Calculated properties

Calculations on the reaction O-Ta(NMe2)4* + O3 → O-Ta(NMe2)3(NMeCH2-OOOH)* (oxidant's insertion; following O-H* + Ta(NMe2)5 → O-Ta(NMe2)4* + HNMe2; the grafted Ta is bonded to one O of the surface) on hydroxylated α-cristobalite SiO2(101) with 4.9 single silanols per nm² (1.63 nm² cell) with RPBE//r2SCAN+rVV10 (remark: not checked against measurements; an electron probably moves on adsorption; the surface has already gained unpaired spins) yield an adsorption energy prior to reaction, negative for binding of -0.79 eV.

Calculations on the reaction N-H* + GeMe4 → N-GeMe3* + CH4 (first ligand exchange) on β-Si3N4(0001) terminated with 6.0 NH2 and 6.0 NH groups per nm² (1.50 nm² cell) with HSE06-D3(BJ)//r2SCAN+rVV10 with a CCSD(T) cluster correction (remark: not checked against measurements) yield an adsorption energy prior to reaction (negative values indicate binding) of -0.48 eV, an E_rxn (non-interacting reactants to non-interacting products) of -0.73 eV, a reaction energy ΔE from non-interacting reactants to adsorbed products, desorption not included of -0.88 eV and a desorption energy E_des of the gaseous product of 0.15 eV.

With r2SCAN+rVV10, we obtain for the etch step Cl2(g) → Cl (on 1 O and 2 Zr) + Cl (on 1 Zr) (Cl2 breaking its Cl-Cl bond) on ZrO2(001) (monoclinic, clean surface) (1.07 nm² cell) (remark: not checked against measurements; the surface is metastable, as it has a lower form) a pre-reaction adsorption energy (negative = favorable) of -0.77 eV.

With HSE06-D3(BJ)//r2SCAN+rVV10, we obtain for the ligand transfer F* + Al(CH3)3 → CH3* + AlF(CH3)2, which hands CH3 to a top Hf atom (originally bonded to 5 F and 3 O; already with 1 CH3 in place of as many F) on fluorinated (-111) surface of monoclinic HfO2 with 18.3 F atoms per nm² (1.31 nm² cell) (remark: not checked against measurements; the starting surface has a lower form; the surface is metastable, as it has a lower form) a pre-reaction adsorption energy, negative for a bound state of -0.91 eV and a reaction energy with the surface in its lowest-energy configuration found, separated reactants to separated products of 0.50 eV.